| crystal | space group | functional | result |
|---|---|---|---|
| calcium tantalum oxide (Ca3Ta2O8) | I41/a | DFT (r2SCAN) | K/μ 2.10; longitudinal sound velocity 5.99 km s⁻¹; transverse sound velocity 3.23 km s⁻¹; average elastic wave velocity vm 3.61 km s⁻¹; Debye temperature θD 455 K; amorphous limit of the lattice thermal conductivity 1.2 W m-1 K-1 |
| C2H18N8O8P2 | P-1 | r²SCAN+rVV10 | NN H–N separation 1.01 angstrom; NN H–O separation 1.03 angstrom; NN C–N separation 1.32 angstrom; NN P–O separation 1.51 angstrom |
| Y2AgSn | Amm2 | DFT (r2SCAN) | ρλ figure of merit along the worst transport axis 45.7 ×10⁻¹⁶ Ω m² |
| potassium erbium tin bromide (KErSnBr6) | P312 | r²SCAN+rVV10 shifted to the HSE06 gap | n∞ 1.93; high-frequency dielectric constant ε∞ 3.72; real part of the complex refractive index at 589 nm 2.00; optical birefringence (λ → ∞) 0.063; refractive-index anisotropy at 589 nm 0.078; Abbe number Vd 17 |